Simulation summary

tetragonal La2YGaN in P4/mmm
functional: r2SCAN meta-GGA
nearest-neighbour bond length d(Y–N): 2.39 Å
nearest-neighbour bond length d(La–N): 2.53 Å
nearest-neighbour bond length d(La–Ga): 3.48 Å